Formula	Theory	Volume added by the dopant [Å³]	Energy left once the dopant is taken out [eV]	Volume change left once the dopant is taken out, in size [Å³]
aluminum impurity occupying germanium site 3 in plane 3, surrounded by 3 Ge and 1 Si, at an amorphous Ti<sub>0.33</sub>(Si,Ge)0.67 contact on Si<sub>0.5</sub>Ge<sub>0.5</sub> (sample 4)	r²SCAN	0.473	0.00065	0.18